Computed values

With HSE06 on r2SCAN geometries, we obtain for Te-substituted BP (F-43m, P-site dopant fraction 6.25%, dopant concentration 2.7×10²¹ cm⁻³) (without spin-orbit coupling, periodic arrangement of neutral dopant atoms, undoped bulk r2SCAN cell dimensions) (remark: not checked against measurements) a Fermi level above the conduction band edge (undoped host with as many electrons in jellium) of 0.486 eV.
With DFT (r2SCAN), we obtain for InN (space group P6_3mc) doped with 8.9×10²⁰ cm⁻³ of Se replacing 2.78% of the N atoms (without spin-orbit coupling, periodic arrangement of neutral dopant atoms, undoped bulk r2SCAN cell dimensions) (remark: not checked against measurements) a Fermi level above the conduction band edge (undoped host with as many electrons in rigid bands) of 1.582 eV and a density of states at the Fermi level (undoped host with as many electrons in rigid bands) of 1.7e+21 per eV per cm³.
With LAK on r2SCAN geometries, we obtain for Cl_O-doped cubic SrTiO3 (Pm-3m) at 4.17% O-site occupancy (2.1×10^21 cm^-3) (without spin-orbit coupling, periodic arrangement of neutral dopant atoms, undoped bulk r2SCAN cell dimensions) (remark: not checked against measurements; forms that distort the whole host were lower) a Fermi level above the conduction band edge (undoped host with as many electrons in rigid bands) of 0.214 eV and a density of states at the Fermi level (undoped host with as many electrons in rigid bands) of 1.7e+22 per eV per cm³.
With TASK on r2SCAN+rVV10 geometries, we obtain for 2H-MoSe2 (P63/mmc) with Re on 4.17% of the Mo sites (6.7×10²⁰ cm⁻³) (bulk layered crystal, periodic array of neutral dopants, at the undoped r2SCAN+rVV10 lattice, no spin-orbit coupling) (remark: not checked against measurements) a Fermi level above the conduction band edge (undoped host with as many electrons in rigid bands) of 0.081 eV and a density of states at the Fermi level (undoped host with as many electrons in rigid bands) of 1.4e+22 per eV per cm³.
With DFT (r2SCAN), we obtain for BAs (F-43m) with S on 6.25% of the As sites (2.3×10²¹ cm⁻³) (periodic array of neutral dopants, at the undoped r2SCAN lattice, no spin-orbit coupling) (remark: not checked against measurements) a Fermi level above the conduction band edge (undoped host with as many electrons in jellium) of 0.442 eV.
Calculations on rhombohedral InGaZnO4 (R3m) with Ce substituting for 11.1% of the In (1.4×10²¹ dopants per cm³) (layered Ga/Zn ordering, periodically repeated neutral impurities, r2SCAN lattice of the pure host crystal, spin-orbit coupling not included) with TASK on r2SCAN geometries (remark: not checked against measurements; dopant states pin the Fermi level, so the carrier count is an estimate) yield a Fermi level above the conduction band edge of 0.631 eV.
Calculations on InAlP2(P-4m2):Se_P 1.56%, 3.4×10²⁰ cm⁻³ (ordered alloy, periodically repeated neutral dopants, lattice constants fixed at the undoped r2SCAN values, no SOC) with DFT (r2SCAN) (remark: not checked against measurements; the sampled k-points may miss some valleys) yield a Fermi level above the conduction band edge of 0.176 eV.
With LAK on r2SCAN geometries, we obtain for MgZnO2 in space group Pmc2₁ doped to 1.3×10²¹ cm⁻³ with Al on the Mg sublattice (6.25% of sites) (ordered alloy, periodically repeated neutral dopants, lattice constants fixed at the undoped r2SCAN values, no SOC) (remark: not checked against measurements) a Fermi level above the conduction band edge (undoped host with as many electrons in rigid bands) of 1.084 eV and a density of states at the Fermi level (undoped host with as many electrons in rigid bands) of 2.3e+21 per eV per cm³.
With r2SCAN on r2SCAN+rVV10 geometries, we obtain for 2H-MoS2 (P63/mmc) with Re on 4.17% of the Mo sites (7.7×10²⁰ cm⁻³) (bulk layered crystal, periodic array of neutral dopants, at the undoped r2SCAN+rVV10 lattice, no spin-orbit coupling) (remark: not checked against measurements) a Fermi level above the conduction band edge (undoped host with as many electrons in rigid bands) of 0.105 eV and a density of states at the Fermi level (undoped host with as many electrons in rigid bands) of 1.4e+22 per eV per cm³.
Calculations on heavily Te-doped Si3Ge (P-4m2) with 3.12% substitution on the Ge sublattice (3.8×10²⁰ cm⁻³) (ordered alloy, periodically repeated neutral dopants, lattice constants fixed at the undoped r2SCAN values, no SOC) with HSE06 on r2SCAN geometries (remark: not checked against measurements) yield a Fermi level above the conduction band edge (undoped host with as many electrons in rigid bands) of 0.404 eV and a density of states at the Fermi level (undoped host with as many electrons in rigid bands) of 4.1e+21 per eV per cm³.
With HSE06 on r2SCAN geometries, we obtain for AlAs (F-43m) with Si on 3.12% of the Al sites (6.8×10²⁰ cm⁻³) (periodic array of neutral dopants, at the undoped r2SCAN lattice, no spin-orbit coupling) (remark: not checked against measurements) a Fermi level above the conduction band edge (undoped host with as many electrons in rigid bands) of 0.337 eV and a density of states at the Fermi level (undoped host with as many electrons in rigid bands) of 3.5e+21 per eV per cm³.
With LAK on r2SCAN geometries, we obtain for InN (space group P6_3mc) doped with 8.9×10²⁰ cm⁻³ of C replacing 2.78% of the In atoms (neutral dopants in periodic images, cell of undoped host at r2SCAN, Cs, no SOC) (remark: not checked against measurements) a Fermi level above the conduction band edge of 1.434 eV.
With TASK on r2SCAN geometries, we obtain for wurtzite-phase CdS (P6_3mc) with an Ga concentration of 2.8×10²⁰ cm⁻³ (1.39% of the Cd sites) (neutral dopants in a periodic supercell, lattice constants fixed at the undoped r2SCAN+rVV10 values, without SOC) (remark: not checked against measurements) a Fermi level above the conduction band edge of 0.555 eV.
Calculations on wz-CdS (P6_3mc) with Al substituting on 6.25% of the Cd sites, 1.2×10²¹ cm⁻³ (neutral dopants in a periodic supercell, lattice constants fixed at the undoped r2SCAN+rVV10 values, without SOC) with LAK on r2SCAN geometries (remark: not checked against measurements; the Fermi level is uncertain) yield a Fermi level above the conduction band edge of 1.251 eV.
With TASK on r2SCAN geometries, we obtain for Se-substituted AlSb (F-43m, Sb-site dopant fraction 6.25%, dopant concentration 1.1×10²¹ cm⁻³) (neutral dopants in a periodic supercell, lattice constants fixed at the undoped r2SCAN+rVV10 values, without SOC) (remark: not checked against measurements; the sampled k-points may miss some valleys) a Fermi level above the conduction band edge of 0.257 eV.
With TASK on r2SCAN geometries, we obtain for rhombohedral InGaZnO4 (R3m) with P substituting for 11.1% of the Ga (1.4×10²¹ dopants per cm³) (periodically doped crystal, Ga and Zn segregated by layer, neutral dopants in a Cs configuration, cell held at the pristine r2SCAN size and shape, no spin-orbit interaction) (remark: not checked against measurements; another form is close in energy, and other methods may prefer it) a Fermi level above the conduction band edge of 1.793 eV.